Simulation summary

P on Si's site with added H near the interface of nitrided SiO2 on 4H-SiC(11-20), 2.2 Å into the 4H-SiC from interface 1 / HSE06 (remark: one site in one model; its depth differs with its charge; not checked against measurements) / energy gained by moving H from an interstitial site 6.8 Å into 4H-SiC to the bound site, E<sub>F</sub> at the valence-band edge of 4H-SiC 1.68 eV / energy to release H into an interstitial site 6.8 Å into 4H-SiC, Fermi level mid-gap in 4H-SiC 1.68 eV / ΔE<sub>b</sub> (positive if bound) with respect to H_i 6.8 Å deep in the 4H-SiC, E<sub>F</sub> = E<sub>CBM</sub>(4H-SiC) 0.86 eV
otherwise saturated H/Si(001)-(2×1) surface, reaction Sb(CH3)3(g) → Sb(CH3)2* + CH3* (dissociative adsorption) at the two atoms of one dimer (bare Si and bare Si), lateral cell size 2.36 nm² / r2SCAN+rVV10 (remark: this method missed its lab check on barriers) / transition-state energy above the adsorbed reactants 1.45 eV / barrier height measured from the separated reactants -0.01 eV / reverse barrier height 3.04 eV
clean (0001) surface of ruthenium, band of the up-and-down vibration of H bonded to three Ru (one mode per cell) at the reacting site after the step N2H4 → NHNH2* + H* (N2H4 dissociates at a bond to H), A<sub>cell</sub> = 1.0 nm² / rev-vdW-DF2 (remark: not checked against measurements; the product may have lower forms) / absolute IR intensity A per cell (E-field perpendicular to the surface) 0.2 km/mol
Pca2_1 Hf<sub>0.5</sub>Zr<sub>0.5</sub>O<sub>2</sub> (001) slab in vacuum (6 cation layers), polar c axis, alternate Hf and Zr layers, 1 × 2 in-plane cell, OH⁻/H⁺ passivation (2 of each, OH⁻ on the positive face, H⁺ on the negative face), 2 Dy-for-Hf substitution and 1 O vacancy per 53 Å² cell, dopants in the middle of the film / r2SCAN+rVV10 (remark: not checked against measurements; includes the doped film's leaving its phase; includes a move of the O vacancy to the surface; sensitive to the arrangement of H; its sign can depend on which middle layer the dopants took) / dopant-induced shift in the vacuum-level step ΔE<sub>vac</sub> (P+ surface minus P− surface) -2.89 eV
beta-Ga<sub>2</sub>O<sub>3</sub>, Bi<sub>Ga</sub>, Ga site, CN = 6 (O), d<sub>avg</sub> = 2.00 Å, M = 0 μB (q = +2), 1 μB (q = +1) / DD-r2SCAN (remark: such values missed their lab check) / relaxation energy in charge state +2, from the equilibrium geometry of charge state +1 1.29 eV / Huang–Rhys factor for lattice relaxation after the charge-state change +1 → +2, evaluated in charge state +2 25 / effective phonon frequency ħΩ for charge state +2 in the +2/+1 configuration coordinate diagram 46 meV / relaxation energy in charge state +1, from the equilibrium geometry of charge state +2 1.35 eV / Huang–Rhys factor for lattice relaxation after the charge-state change +2 → +1, evaluated in charge state +1 28 / effective phonon frequency ħΩ for charge state +1 in the +2/+1 configuration coordinate diagram 43 meV
GaF3(01-12) at its sixfold site, ligand transfer F* + TiCl4 → Cl* + TiFCl3, which hands Cl to a top Ga atom (originally bonded to 6 F), 2.01 nm² cell / r2SCAN+rVV10 / zero-point energy correction to the pre-reaction adsorption energy 0.05 eV / difference in zero-point vibrational energy between the separated products and the separated reactants 0.00 eV
aqueous conversion of [Zr(HPO4)(OH)(H2O)4]⁺ (pentagonal bipyramidal, singlet, ligand bound by 2 phosphoryl O, protonated at phosphoryl O) to [Zr(H2PO4)(OH)2(H2O)4]⁺ (pentagonal bipyramidal, singlet, ligand bound by 1 phosphoryl O, protonated at phosphoryl O ×2), balanced by liquid water; ligand, in any protonation state: phosphate / LC-ωPBE-D3(BJ)/SMD//B3LYP-D4 with no outer waters (remark: not checked against measurements) / standard Gibbs free energy change at 25 °C 17.8 kJ mol⁻¹
α-quartz SiO2 (P3221), C on O's site next to interstitial Cu, charge +2, spin 1/2, about C1 symmetry, nucleus: O with 2 Si at 1.69 to 1.70 Å and 1 Cu at 1.89 Å, 3.24 Å from the atom with the most spin / r2SCAN on HSE06 geometries (remark: may be spin-contaminated) / ¹⁷O quadrupolar coupling constant C<sub>Q</sub> 5.62 MHz / spin-up minus spin-down electron count in the atom's Voronoi cell -0.012 electrons